Computed values

Compound	System	Functional	Remark	Areal density of contacts from the film's Zr to the electrode's Ti [per nm²]	Shortest length of contacts from the film's Zr to the electrode's Ti [Å]	Mean length of contacts from the film's Zr to the electrode's Ti [Å]
MIM capacitor of t-phase (P42/nmc) ZrO2 (100) with its N-terminated TiN(111) top and bottom electrodes shorted	8 cation planes thick, clamped to the polar phase's lattice, pseudocubic indices, fourfold axis in the plane along the polar phase's long axis, rock-salt TiN strained to fit the film, abrupt single-domain model, at the narrower of its two interfaces	r2SCAN+rVV10	not checked against measurements; an electrode reconstructed; the film reconstructed here	18.8	2.83	3.39